Computed values

Task: estimate the r²SCAN+rVV10 result for a wurtzite-phase Al<sub>0.67</sub>Sc<sub>0.33</sub>N(0001) layer between two aluminum (111) contacts held at the same potential (8 cation planes thick, ordered alloy with zigzag chains of the rarer cation, fcc Al strained to fit the film, abrupt single-domain model, with 1/3 N added for each outermost cation at its top interface, polarized away from the top interface) (remark: not checked against measurements; an electrode reconstructed; an electrode reconstructed in the reference capacitor; includes any change in the interface's reconstruction).
Answer: energy relative to the stoichiometric interface (N<sub>2</sub> reference at 0 K, uncorrected) -2.79 eV per N added

Q: What does PBEsol on r²SCAN+rVV10 geometries give for a shorted capacitor of wurtzite Al0.67Sc0.33N (0001) between Pt(111) electrodes (8 cation planes thick, ordered alloy with zigzag chains of the rarer cation, fcc Pt strained to fit the film, single domain, with 1 N added for each outermost cation at its top interface, polarized toward the top interface) (remark: not checked against measurements; includes any change in the interface's reconstruction)?
A: The energy relative to the stoichiometric interface (N<sub>2</sub> reference at 0 K, uncorrected) is 0.59 eV per N added.

Q: What does RPBE on r²SCAN+rVV10 geometries give for a zero-bias junction of w-Al<sub>0.67</sub>Sc<sub>0.33</sub>N(0001) with Ti-terminated TiN(111) on both sides (8 cation planes thick, ordered alloy with zigzag chains of the rarer cation, rock-salt TiN strained to fit the film, abrupt single-domain model, with 1 N added for each outermost cation at its top interface, polarized toward the top interface) (remark: not checked against measurements; the electrode is strained by up to 5.6%; includes any change in the interface's reconstruction)?
A: The energy relative to the stoichiometric interface (N<sub>2</sub> reference at 0 K, uncorrected) is -1.88 eV per N added.